First-principles data

Si, Li in an interstitial position complexed with the vacancy (Li_i–V_Si), net charge +1, S = 1 spin state, roughly Cs-symmetric / DD-PBE0 on HSE06 geometries / net spin on all the Li atoms 0.28 electrons / net spin on all the Si atoms 1.73 electrons